Calculated properties

Ni5Ge2 (P63cm) was studied in r2SCAN (remark: another defect is cheaper), where its minimum swap energy ΔE_swap over pairs of unlike atoms equals 1.81 eV. Within r2SCAN+U, Co10Ge3O16 (R-3m) is found to have a minimum swap energy ΔE_swap over pairs of unlike atoms of 1.30 eV. Within r2SCAN, Ir2MnGa (Fm-3m) is found to have a minimum swap energy ΔE_swap over pairs of unlike atoms of 0.36 eV. NaMgSb (P4/nmm) was studied in r2SCAN, where its minimum swap energy ΔE_swap over pairs of unlike atoms equals 1.35 eV.